At the HSE06 hybrid DFT level, Pt7Ag6 (space group R-3m, #166) (remark: doubtful: it includes the strain energy of another functional's geometry) shows an E_form of -0.03 eV atom⁻¹. At the SCAN level, an atomically thin sheet of SnBiSe (space group P3m1, #156) (1 layer thick) (remark: doubtful: it includes the strain energy of another functional's geometry) shows an E_form of -0.13 eV atom⁻¹. At the SCAN+rVV10 level, Ni5AgIn9 (space group P31m) (remark: doubtful: it includes the strain energy of another functional's geometry) shows an E_form of -0.17 eV atom⁻¹. According to MS-PBEl, an atomically thin sheet of InBiS (space group C2/m, #12) (1 layer thick) (remark: doubtful: it includes the strain energy of another functional's geometry) has an E_form of -0.28 eV atom⁻¹.